amorphous Si₂N₂O functionalized with NH₂ at 1.7/nm², OH at 3.4/nm² and NH at 3.4/nm², reaction O-H* + SiH3Me → O-SiH2Me* + H2 (SiH3Me = methylsilane), lateral cell area: 1.18 nm²; r²SCAN+rVV10 (remark: one patch of a glass that a learned potential made; the slab has a lower form); H-H distance at the transition state (a bond that the reaction forms) 1.31 Å; Si-O distance at the transition state (a bond that the reaction forms) 1.80 Å; O-H distance at the transition state (a bond that the reaction breaks) 1.06 Å; Si-H distance at the transition state (a bond that the reaction breaks) 1.86 Å; lower bound on the transition state's imaginary frequency 772 cm-1; zero-point correction to the transition-state energy (relative to the separated reactants) -0.06 eV
low-density a-InGaZnO₄ (ρ = 5.53 g/cm³), O atom (neighbours Ga at 1.82 Å (which has 4 O), Ga at 1.84 Å (4 O), Zn at 1.97 Å (3 O); 2.66 Å from the defect) at an O vacancy (charge 0; the missing O was bonded to 2 Ga and 2 Zn; nearest metals Ga at 1.2 Å, Zn at 1.8 Å, Zn at 1.9 Å, Ga at 2.6 Å and Ga at 2.9 Å); r2SCAN meta-GGA (remark: not checked against measurements; a learned potential made the glass; with the core hole its sign may differ); initial-state O 1s binding-energy shift (relative to its element's mean in the defect-free film) 0.62 eV; initial-state O 1s binding-energy shift (relative to the same atom without the defect) 0.41 eV
CH₂C(O)NC* → CH₂CO* + CN* on Ni(111); harmonic transition-state theory on rev-vdW-DF2 (remark: this method missed its lab check on barriers); log10 of the forward rate constant in s⁻¹ (200 °C) 8.7; log10 of the forward rate constant in s⁻¹ (300 °C) 9.6; log10 of the forward rate constant in s⁻¹ (400 °C) 10.3; log10 of the backward rate constant in s⁻¹ (300 °C, per site at unit coverages) 7.5
cubic Cu (space group Fm3̄m, cubic), interstitial-substitutional B-S pair (S on the Cu site), 108-atom host supercell, defects separated by 1.83 Å, no host atom adjacent to both, 4 copper atoms next to the boron; r2SCAN meta-GGA; displacement of S off the lattice site 0.74 Å
gaseous RhH(PF3)2, name: hydridobis(trifluorophosphine)rhodium; ωB97M-V//ωB97X-D3(BJ); Rh 4d share of the extra electron's orbital in the relaxed anion 33 %; H 1s share of the extra electron's orbital in the relaxed anion 24 %; P 3p share of the extra electron's orbital in the relaxed anion 22 %; F 2p share of the extra electron's orbital in the relaxed anion 5 %; share of the extra electron's orbital in the relaxed anion that lies outside the free atoms' occupied shells 11 %; root-mean-square radius of the extra electron's orbital in the relaxed anion 2.0 Å
alpha-quartz SiO₂ (space group P3₂21, trigonal), interstitial Fe atom, charge +2, spin 2, about C1 symmetry, nucleus: O with 2 Si at 1.64 to 1.68 Å and 1 Fe at 2.31 Å, 2.31 Å from the atom with the most spin; DD-PBE0 on HSE06 geometries; isotropic ¹⁷O hyperfine coupling a -7.89 MHz; axial ¹⁷O hyperfine coupling b (A∥ = a + 2b) -1.52 MHz; net spin on the atom (in its Voronoi cell) 0.023 electrons
HfO₂:Y,F (P21/c monoclinic) with 6.25% cation-site Y and 3.12% anion-site F, fully relaxed Hf₃₀Y₂O₆₂F₂ supercell, one special quasi-random structure; DFT-LDA (remark: not checked against measurements); calculated band gap (counting any defect levels) 4.02 eV
amorphous InGaZnO_x (In/Ga/Zn molar ratio 5/1/6), In atom (neighbours O at 2.03, 2.07, 2.09 and 2.10 Å; nearest metal Zn at 3.23 Å; 2.64 Å from the defect) at interstitial H (charge +1; as a hydroxyl; nearest metals Zn at 2.5 Å, Zn at 2.6 Å, In at 2.6 Å, In at 2.6 Å and In at 2.8 Å); r2SCAN meta-GGA (remark: not checked against measurements; a learned potential made the glass; without the cell's charged background, about 0.2 eV higher per unit of positive charge; with the core hole its sign may differ); initial-state In 1s binding-energy shift (relative to its element's mean in the defect-free film) 0.78 eV; initial-state In 1s binding-energy shift (relative to the same atom without the defect) 0.20 eV
cubic Ag (space group Fm3̄m, cubic), freestanding NW (wire axis ∥ [110], D = 1.51 nm), 30 atoms/cell; r2SCAN meta-GGA; mean change in bond length on relaxing from the ideal cut -0.6 %; largest distance between nuclei across the wire 14.2 Å
β-Si₃N₄(0001) (6.0 NH₂/nm², 6.0 NH/nm²), Cl atom (bonded to Ge; Cl-Ge 2.19 Å; one of 2 alike) of intact adsorbed GeCl4, adsorbed at a surface density of 0.67 × 10¹⁴ per cm²; r²SCAN ΔSCF on r²SCAN+rVV10 geometries (remark: not checked against measurements; a bond of the surface opens); core-level Cl 2p3/2 binding-energy shift (relative to Cl bonded to Ge in gaseous GeCl4) -3.95 eV; initial-state part of the Cl 2p3/2 shift (relative to Cl bonded to Ge in gaseous GeCl4) -2.75 eV; final-state (screening) part of the Cl 2p3/2 shift (relative to Cl bonded to Ge in gaseous GeCl4) -1.20 eV
clean α-Al₂O₃(0001) surface, band of the rock of CH3 bonded to Si (mixed with the antisymmetric Si-C stretch of CH3 bonded to Si; the 2nd highest in wavenumber of 3 such; 2 modes per cell) at the reacting site after the step SiMe3(NMe2) → SiMe3* + NMe2*, lateral cell size 1.4 nm²; rev-vdW-DF2 (remark: not checked against measurements; the product may have lower forms); infrared intensity (per cell, field normal to the surface) 0.7 km/mol
Nb–Xe pair (neutral atoms, isolated), minimum-energy electronic state among those found; scalar-relativistic r²SCAN; highest occupied orbital energy (2.4 Å apart) -3.21 eV; highest occupied orbital energy (2.6 Å apart) -3.22 eV; highest occupied orbital energy (2.8 Å apart) -3.26 eV; highest occupied orbital energy (3 Å apart) -3.32 eV
Cu₂O(100) with bridging OH at an areal density of 5.6/nm², standing in for copper's native oxide, reaction O-H* + Mo(NMe2)4 → O-Mo(NMe2)3* + HNMe2 (Mo(NMe2)4 = tetrakis(dimethylamido)molybdenum), lateral cell area: 1.43 nm²; r²SCAN+rVV10 (remark: not checked against measurements); reaction energy (from the separated reactants to the adsorbed products) -1.79 eV; reaction energy (from the separated reactants to the separated products) -1.28 eV; desorption energy of the gaseous product 0.52 eV
tetragonal ordered Ge₀.₂₅Si₀.₇₅ (space group P4̄m2, tetragonal), Ge-site Se, ordered alloy, chemical potentials referenced to the elemental phases; rev-vdW-DF2 with HSE06 band edges (remark: not checked against measurements); formation energy with Fermi level in mid gap 1.11 eV; most stable charge with Fermi level in mid gap 1 e
reaction Rh(CH2CHCHCH2)(Cp)* + O* → Rh(CH2CHCCH2)(Cp)* + OH* on Rh(111); harmonic transition-state theory on rev-vdW-DF2 (remark: this method missed its lab check on barriers); log10 of the forward rate constant in s⁻¹ (200 °C, per site at unit coverages) -2.5; log10 of the forward rate constant in s⁻¹ (300 °C, per site at unit coverages) 0.1; log10 of the forward rate constant in s⁻¹ (400 °C, per site at unit coverages) 1.9; log10 of the backward rate constant in s⁻¹ (300 °C, per site at unit coverages) -3.3
polar o-phase (Pca21) Hf₀.₅Zr₀.₅O₂ containing uncompensated O vacancies at a site concentration of 1.56%, (111) thin film under 0% biaxial strain, one quasirandom Hf₁₆Zr₁₆O₆₃ supercell; r²SCAN+rVV10; density 8.259 g/cm³; effective polar phonon frequency 312 cm-1
bare Co(0001), C atom (in C5MoO5; bonded to O and Mo, and to Co of the surface) of reacted Mo(CO)6 (split into C5MoO5 (on Co) and CO (on Co)), coverage 1.19 per nm²; PBEsol ΔSCF on r²SCAN+rVV10 geometries (remark: its lab check passed, but had no case like this; other products may be lower); core-level C 1s binding energy (from the Fermi level, calibrated to one measured line) 285.67 eV
wurtzite GaN alloyed with Er at 50% of the cation sites, no applied stress, one quasirandom Ga₂₄Er₂₄N₄₈ supercell, single-domain homogeneous reversal by way of the h-BN-type structure; r²SCAN+rVV10 (remark: not checked against measurements); switching barrier 140.8 meV per formula unit; energy of the reversed state relative to the start, with the dopants left in place 6.6 meV per formula unit; spontaneous polarization (half the charge switched along c) 89.1 μC/cm²
one Cl atom replacing one O atom in amorphous In-Ga-Zn oxide (In:Ga:Zn atomic ratio 1:4:1), charge -1, as a chloride ion, with two electrons trapped near it, with Cl bonded to Ga at 2.44 Å, Zn at 2.55 Å, Ga at 2.57 Å; r2SCAN meta-GGA (remark: a learned potential made the glass; the ion has left its site, so it's more like an interstitial near a neutral vacancy); highest harmonic wavenumber of the defect's atoms, with the host held 243 cm-1; Bader charge of that Cl -0.68 e
tetragonal Y₂Au₂Sn (space group P4₂/mnm, tetragonal), r2SCAN-relaxed structure; DFT (PBEsol); ballistic conductance per area (across the (001) plane) 0.388 ×10¹⁵ S/m²; ballistic conductance per area (across the (100) plane) 0.211 ×10¹⁵ S/m²; ballistic conductance per area (across the (110) plane) 0.210 ×10¹⁵ S/m²; ballistic conductance per area (across the (101) plane) 0.336 ×10¹⁵ S/m²; ballistic conductance per area (across the (111) plane) 0.310 ×10¹⁵ S/m²
gaseous P(CF3), name: (trifluoromethyl)phosphorus; ωB97M-V without VV10//ωB97X-D3(BJ); dipole moment 1.59 D
fcc Ir(111) with 0.75 ML of Ir adatoms on random lattice sites, mean value from 2 model surfaces, 102 Å² per periodic surface cell; r2SCAN meta-GGA (remark: not checked against measurements); fraction of reflected electrons that keep their in-plane wavevector 0.28; fraction of electrons reflected into another band 0.49
Sc/Nb co-substituted Pca2₁ Hf₀.₅Zr₀.₅O₂ (Sc on 12.5% of cation sites, Nb on 12.5% of cation sites), zero stress, single Hf₁₂Zr₁₂Sc₄Nb₄O₆₄ SQS, homogeneous polarization switching via the tetragonal phase; HSE06 on r²SCAN+rVV10 geometries; calculated band gap (at the transition state) 4.78 eV
Sb-doped Si₃Ge (P-4m2, 6.25% of Ge sites substituted, 7.5×10²⁰ cm⁻³), long-range-ordered alloy, regularly spaced neutral dopants, constrained to the pristine r2SCAN cell, no SO coupling; TASK on r²SCAN geometries (remark: not checked against measurements); dopant scattering potential for electrons (rms matrix element times cell volume, between states 0.57 Å⁻¹ apart and 0.21 eV from the band edge) 12 eV Å³
the reaction CNH* → NH* + C* on Mo(111); optB88-vdW//rev-vdW-DF2 (remark: not checked against measurements); reaction energy (each species adsorbed separately) -0.45 eV
bare r-TiO₂(110) (r = rutile), reaction Ti* + SiF4(g) → [1 Si in Ti's place]* + TiF4(g) at a top Ti atom (originally bonded to 5 O), lateral cell area of 1.15 nm²; rev-vdW-DF2//r²SCAN+rVV10 (remark: not checked against measurements; sensitive to the slab's thickness); reaction energy of the conversion 0.79 eV
tetragonal Al₃Ta (space group I4/mmm, tetragonal), Al lattice sites left vacant at random, D0₂₂ structure, 6.2 defects per 100 lattice sites, i.e. 8% of the Al sublattice, static lattice, directionally averaged; r²SCAN + Kubo-Greenwood on PBEsol geometries (remark: not checked against measurements; unreliable and perhaps mostly an artifact, as the method gives even the perfect crystal a sizable resistivity; the host has few or slow carriers, so it may be off severalfold; spin-orbit coupling, which is left out, would probably raise it); residual resistivity 140 μΩ cm; residual resistivity per defect concentration 22 μΩ cm per % of sites
F⁻ production by DEA to gas-phase RuO₃F with RuO₃ as the neutral fragment; CCSD(T)//ωB97X-D3(BJ) (remark: not checked against measurements; some of this molecule's thresholds have a large triples correction); thermochemical threshold energy at 0 K -0.57 eV
Sr–Te pair (neutral atoms, isolated), lowest-energy state found, with respect to the isolated atoms; scalar-relativistic ωB97M-V (remark: not checked against measurements); interaction energy (2.2 Å apart) 0.956 eV; interaction energy (2.4 Å apart) -1.282 eV; interaction energy (2.6 Å apart) -2.218 eV
gas-phase oxidative addition Rh(hfac)(CO) + NH3 → RhH(hfac)(NH2)(CO), hfac: hexafluoroacetylacetonate; ωB97X-D3(BJ); Hirshfeld charge on the Rh in the first reactant 0.31 e; N-H distance (reacting bond in the second reactant) 1.01 Å; N-H Mayer bond order (reacting bond in the second reactant) 1.00; Hirshfeld charge on the N in the second reactant -0.33 e
CoAl (space group Pm-3m), free-standing 0.84 nm diameter [111] nanowire, 24 atoms per repeat, as Al12Co12; DFT (PBEsol); mean change in bond length on relaxing from the ideal cut -1.1 %; largest distance between nuclei across the wire 6.9 Å
Ge in place of one Si atom in the top plane of the Si-terminated MnP-type RhSi(011) surface, axes b < a < c; rev-vdW-DF2; height of Ge above the clean surface's top atoms 0.22 Å; displacement of Ge from the lattice site 0.23 Å; distance from Ge to the nearest Rh 2.47 Å; distance from Ge to the nearest Si 2.62 Å; Bader charge of Ge 0.34 e; largest displacement of a host atom 0.05 Å